First-principles data

Calculations on Ca3Bi2 [P-3m1] (temperature: 300) with Boltzmann equation in PET-OMat (on a structure that the potential relaxed and DFT didn't) yield a phonon mean free path at which the normalized cumulative κL reaches 0.5 (BTE with an MLFF, T = 300 K) of 28.5 nm. With Boltzmann equation in PET-MAD (on a structure that the potential relaxed and DFT didn't), we obtain for ZnCs4P2 [#166] (temperature: 300) a phonon mean free path at which the normalized cumulative κL reaches 0.5 (BTE with an MLFF, T = 300 K) of 12.0 nm. Calculations on Al2BaF8 [#12] (temperature: 300) with Boltzmann equation in PET-OMAD (on a structure that the potential relaxed and DFT didn't) yield a phonon mean free path at which the normalized cumulative κL reaches 0.5 (BTE with an MLFF, T = 300 K) of 1.8 nm. With Boltzmann equation in PET-OMAD (on a structure that the potential relaxed and DFT didn't), we obtain for PtSiS [#29] (temperature: 300) a phonon mean free path at which the normalized cumulative κL reaches 0.5 (BTE with an MLFF, T = 300 K) of 203.6 nm. With Boltzmann equation in PET-MAD (on a structure that the potential relaxed and DFT didn't), we obtain for Na2PtB2O6 [#148] (temperature: 300, grain: 20) a phonon mean free path at which the normalized cumulative κL reaches 0.5 (BTE with an MLFF, T = 300 K) of 23.7 nm and a mean LTC in 20 nm grains at 300 K from Boltzmann transport calculations using a machine-learned force field of 2.9 W/m·K. Calculations on La2GeI2 [#164] (temperature: 300) with Boltzmann equation in PET-MAD (on a structure that the potential relaxed and DFT didn't) yield a phonon mean free path at which the normalized cumulative κL reaches 0.5 (BTE with an MLFF, T = 300 K) of 42.8 nm. Calculations on GaSi2As [#122] (temperature: 300) with Boltzmann equation in PET-OMAD (on a structure that the potential relaxed and DFT didn't) yield a phonon mean free path at which the normalized cumulative κL reaches 0.5 (BTE with an MLFF, T = 300 K) of 349.0 nm. Calculations on Be2SrP2 [#139] (temperature: 300) with Boltzmann equation in PET-OMAD (on a structure that the potential relaxed and DFT didn't) yield a phonon mean free path at which the normalized cumulative κL reaches 0.5 (BTE with an MLFF, T = 300 K) of 5.0 nm. Calculations on RhBiO3 [#161] (temperature: 300) with Boltzmann equation in PET-MAD (on a structure that the potential relaxed and DFT didn't) yield a phonon mean free path at which the normalized cumulative κL reaches 0.5 (BTE with an MLFF, T = 300 K) of 80.8 nm. With Boltzmann equation in PET-OMAD (on a structure that the potential relaxed and DFT didn't), we obtain for ZnNaP [#194] (temperature: 300) a phonon mean free path at which the normalized cumulative κL reaches 0.5 (BTE with an MLFF, T = 300 K) of 8.9 nm. With Boltzmann equation in PET-OMat (on a structure that the potential relaxed and DFT didn't), we obtain for NiBaP2 [#63] (temperature: 300) a phonon mean free path at which the normalized cumulative κL reaches 0.5 (BTE with an MLFF, T = 300 K) of 25.3 nm. Calculations on Zn2BaAs2 [#164] (temperature: 300, grain: 50) with Boltzmann equation in PET-MAD (on a structure that the potential relaxed and DFT didn't) yield a phonon mean free path at which the normalized cumulative κL reaches 0.5 (BTE with an MLFF, T = 300 K) of 39.1 nm and a mean LTC in 50 nm grains at 300 K from Boltzmann transport calculations using a machine-learned force field of 2.4 W/m·K. With Boltzmann equation in PET-MAD (on a structure that the potential relaxed and DFT didn't), we obtain for PdSiTe [#198] (temperature: 300, grain: 50) a phonon mean free path at which the normalized cumulative κL reaches 0.5 (BTE with an MLFF, T = 300 K) of 141.4 nm and a mean LTC in 50 nm grains at 300 K from Boltzmann transport calculations using a machine-learned force field of 5.2 W/m·K. With Boltzmann equation in PET-MAD (on a structure that the potential relaxed and DFT didn't), we obtain for ZnLuPO [#129] (temperature: 300) a phonon mean free path at which the normalized cumulative κL reaches 0.5 (BTE with an MLFF, T = 300 K) of 16.1 nm. Calculations on ScSiAsSe2 [Pmn21] (temperature: 300) with Boltzmann equation in PET-OMAD (on a structure that the potential relaxed and DFT didn't) yield a phonon mean free path at which the normalized cumulative κL reaches 0.5 (BTE with an MLFF, T = 300 K) of 32.6 nm. Calculations on OsTe2 [#58] (temperature: 300, grain: 50) with Boltzmann equation in PET-MAD (on a structure that the potential relaxed and DFT didn't) yield a phonon mean free path at which the normalized cumulative κL reaches 0.5 (BTE with an MLFF, T = 300 K) of 73.0 nm and a mean LTC in 50 nm grains at 300 K from Boltzmann transport calculations using a machine-learned force field of 9.5 W/m·K. Calculations on Th2CeO4Se2 [#139] (temperature: 300) with Boltzmann equation in PET-OMat (on a structure that the potential relaxed and DFT didn't) yield a phonon mean free path at which the normalized cumulative κL reaches 0.5 (BTE with an MLFF, T = 300 K) of 18.6 nm. Calculations on Ce2SbON [I-4m2] (temperature: 300) with Boltzmann equation in PET-OMat (on a structure that the potential relaxed and DFT didn't) yield a phonon mean free path at which the normalized cumulative κL reaches 0.5 (BTE with an MLFF, T = 300 K) of 15.5 nm. Calculations on ZrBe2F8 [#82] (temperature: 300) with Boltzmann equation in PET-OMAD (on a structure that the potential relaxed and DFT didn't) yield a phonon mean free path at which the normalized cumulative κL reaches 0.5 (BTE with an MLFF, T = 300 K) of 36.3 nm. Calculations on Bi2Te2S [C2/m] (temperature: 300) with Boltzmann equation in PET-OMAD (on a structure that the potential relaxed and DFT didn't) yield a phonon mean free path at which the normalized cumulative κL reaches 0.5 (BTE with an MLFF, T = 300 K) of 16.0 nm. Calculations on MgNiF6 [P312] (temperature: 300) with Boltzmann equation in PET-MAD (on a structure that the potential relaxed and DFT didn't) yield a phonon mean free path at which the normalized cumulative κL reaches 0.5 (BTE with an MLFF, T = 300 K) of 23.5 nm. Calculations on delafossite CoCuO2 (temperature: 300) with Boltzmann equation in PET-MAD (on a structure that the potential relaxed and DFT didn't) yield a phonon mean free path at which the normalized cumulative κL reaches 0.5 (BTE with an MLFF, T = 300 K) of 128.1 nm. With Boltzmann equation in PET-MAD (on a structure that the potential relaxed and DFT didn't), we obtain for Li4BN5 [#123] (temperature: 300) a phonon mean free path at which the normalized cumulative κL reaches 0.5 (BTE with an MLFF, T = 300 K) of 12.1 nm. Calculations on ScGeAsS2 [#31] (temperature: 300) with Boltzmann equation in PET-OMAD (on a structure that the potential relaxed and DFT didn't) yield a phonon mean free path at which the normalized cumulative κL reaches 0.5 (BTE with an MLFF, T = 300 K) of 33.5 nm. With Boltzmann equation in PET-MAD (on a structure that the potential relaxed and DFT didn't), we obtain for magnesite (MgCO3) [R-3c] (temperature: 300) a phonon mean free path at which the normalized cumulative κL reaches 0.5 (BTE with an MLFF, T = 300 K) of 20.2 nm. With Boltzmann equation in PET-OMat (on a structure that the potential relaxed and DFT didn't), we obtain for VCu2LiS4 [#111] (temperature: 300) a phonon mean free path at which the normalized cumulative κL reaches 0.5 (BTE with an MLFF, T = 300 K) of 19.7 nm. Calculations on InNa3O2F2 [#166] (temperature: 300) with Boltzmann equation in PET-OMAD (on a structure that the potential relaxed and DFT didn't) yield a phonon mean free path at which the normalized cumulative κL reaches 0.5 (BTE with an MLFF, T = 300 K) of 10.5 nm. With Boltzmann equation in PET-MAD (on a structure that the potential relaxed and DFT didn't), we obtain for Na2SiO3 [#36] (temperature: 300) a phonon mean free path at which the normalized cumulative κL reaches 0.5 (BTE with an MLFF, T = 300 K) of 18.8 nm. With Boltzmann equation in PET-OMat (on a structure that the potential relaxed and DFT didn't), we obtain for ZnAcAsO [#129] (temperature: 300) a phonon mean free path at which the normalized cumulative κL reaches 0.5 (BTE with an MLFF, T = 300 K) of 16.4 nm. With Boltzmann equation in PET-MAD (on a structure that the potential relaxed and DFT didn't), we obtain for TiLi3KSe4 [#160] (temperature: 300) a phonon mean free path at which the normalized cumulative κL reaches 0.5 (BTE with an MLFF, T = 300 K) of 27.5 nm. With Boltzmann equation in PET-MAD (on a structure that the potential relaxed and DFT didn't), we obtain for MgAs2O6 [P-31m] (temperature: 300) a phonon mean free path at which the normalized cumulative κL reaches 0.5 (BTE with an MLFF, T = 300 K) of 40.2 nm. Calculations on YLaNa2O4 [#119] (temperature: 300) with Boltzmann equation in PET-MAD (on a structure that the potential relaxed and DFT didn't) yield a phonon mean free path at which the normalized cumulative κL reaches 0.5 (BTE with an MLFF, T = 300 K) of 26.4 nm.